[r²SCAN+rVV10] single Sc atom on freestanding pristine monolayer 1T-HfS2, at the energy maximum along the penetration reaction coordinate (remark: the spin state depends on the k-mesh): m_Hirshfeld(Sc) = 0.01 μB, total magnetization = 1 μB